Crystal	Space group	Method	Remark	Highest Γ-point phonon frequency [cm⁻¹]
Sr₄SbNBr₂	P2₁/m	PET-OMat-S (machine-learned potential)	without LO-TO splitting	385